ZrPtSe2Te2 in Pm, No. 6, nanosheet, 2 ML
functional: PBEsol
remark: doubtful
work function: 4.60 eV